Simulation summary

BaMgVF₇ (P2₁/c) was studied in r2SCAN+U, where its vanadium site moment equals 1.50 Bohr magnetons. Na₄MnSbO₆ (P1) was studied in r2SCAN+U, where its manganese site moment equals 3.42 Bohr magnetons. Na₃Sc₂PuSe₆ (C2/m) was studied in r2SCAN, where its plutonium site moment equals 4.79 Bohr magnetons. Within r2SCAN+rVV10, NaCuIrBr₆ (P-31c) is found to have a copper site moment of 0.43 Bohr magnetons, an iridium site moment of 0.13 Bohr magnetons and a bromine site moment of 0.05 Bohr magnetons. TiCo3H (Pm-3m) was studied in r2SCAN, where its titanium site moment equals -0.52 Bohr magnetons and its cobalt site moment equals 0.91 Bohr magnetons. Within r2SCAN, Pd₈Pt (I4/mmm) is found to have a platinum site moment of 0.44 Bohr magnetons. Within r2SCAN+U, CuMn2F9 (P-3m1) is found to have a copper site moment of -0.93 Bohr magnetons and a manganese site moment of 3.08 Bohr magnetons. VOI2Br (C2/m) was studied in r2SCAN+rVV10, where its vanadium site moment equals 0.52 Bohr magnetons, its oxygen site moment equals -0.07 Bohr magnetons and its bromine site moment equals -0.05 Bohr magnetons. Within r2SCAN, FeNi₉Zn₂ (P4/mmm) is found to have an iron site moment of 3.14 Bohr magnetons and a zinc site moment of -0.04 Bohr magnetons. Within r2SCAN, La₄ScAg (P4/mmm) is found to have a scandium site moment of -0.80 Bohr magnetons and a silver site moment of -0.04 Bohr magnetons. Within r2SCAN+U+rVV10, TlNiCoCl6 (P312) is found to have a nickel site moment of 1.67 Bohr magnetons and a chlorine site moment of 0.04 Bohr magnetons. Within r2SCAN, V₁₂MnGa₃ (Pmmm) is found to have a manganese site moment of -2.35 Bohr magnetons. Within r2SCAN+U, K3Cu2CrCl9 (P-3m1) is found to have a copper site moment of 0.30 Bohr magnetons and a chromium site moment of 2.83 Bohr magnetons. Sc₃Fe₂Zn (P4/mmm) was studied in r2SCAN, where its iron site moment equals 2.58 Bohr magnetons and its zinc site moment equals -0.05 Bohr magnetons. Na₃PuO₄(OH)₂ (Fdd2) was studied in r2SCAN+U, where its plutonium site moment equals 1.04 Bohr magnetons. Fe₂Ni₂₁B₆ (Fm-3m) was studied in r2SCAN, where its iron site moment equals 3.39 Bohr magnetons. SrCe2PuAs4 (P2/m) was studied in r2SCAN+rVV10, where its plutonium site moment equals 4.84 Bohr magnetons. Gd(SO₃)F (P2₁/m) was studied in r2SCAN, where its gadolinium site moment equals 6.84 Bohr magnetons. Within r2SCAN, Ta₄Co₂N (Fd-3m) is found to have a cobalt site moment of 1.34 Bohr magnetons. Within r2SCAN, Sr₄InP (P4/mmm) is found to have an indium site moment of -0.11 Bohr magnetons. Within r2SCAN, ZrMnC (P-62m) is found to have a zirconium site moment of -0.24 Bohr magnetons and a manganese site moment of 2.86 Bohr magnetons. Y2CoSi2 (C2/m) was studied in r2SCAN, where its cobalt site moment equals 0.93 Bohr magnetons. Within r2SCAN+U, TlCoOsO₆ (P312) is found to have an osmium site moment of 0.46 Bohr magnetons and an oxygen site moment of 0.04 Bohr magnetons. Within r2SCAN, Fe₂Ni₅Cu (I4/mmm) is found to have an iron site moment of 3.19 Bohr magnetons and a copper site moment of 0.06 Bohr magnetons.